Calculated properties

With DFT (r2SCAN), we obtain for SnTiO4 [I-4m2, No. 119] (+1.5% biaxial strain in the (001) plane) a lowest optical phonon at the zone centre (negative if imaginary) of 61.29 cm⁻¹, a mean lattice thermal conductivity at 300 K of 7.031 W/(m K), a lattice thermal conductivity across the c axis at 300 K of 8.807 W/(m K), a lattice thermal conductivity along the c axis at 300 K of 3.478 W/(m K) and a mean lattice thermal conductivity at 300 K with a single isotope of each element of 7.075 W/(m K). With DFT-PBEsol, we obtain for La2FeAlO6 [I4/m] (+3% biaxial strain in the (001) plane, other dimensions held) (remark: not the ground state) a lowest optical phonon at the zone centre (negative if imaginary) of -100.2 cm⁻¹. With DFT (r2SCAN), we obtain for CdAg2SiSe2Te2 [C2, No. 5] a lowest optical phonon at the zone centre (negative if imaginary) of 28.84 cm⁻¹. With DFT-PBEsol, we obtain for AlZr3C [Pm-3m, No. 221] a lowest optical phonon at the zone centre (negative if imaginary) of 178.0 cm⁻¹.